Calculations on a F atom occupying an O lattice site next to a Mg atom occupying an In lattice site (F$_{O}$–Mg$_{In}$) in c-In$_{2}$O$_{3}$ (charge +1, spin 1/2, on the In site with 6 O at a mean 2.18 Å, about C1 symmetry, nucleus: In with 6 O at 2.12 to 2.29 Å, 2.29 Å from the atom with the most spin) with HSE06 hybrid DFT (remark: the isotropic part lacks core polarization) yield an A$_{iso}$(¹¹⁵In) of -53.2 MHz and a ¹¹⁵In dipolar hyperfine coupling T (A∥ = A$_{iso}$ + 2T) of -2.32 MHz.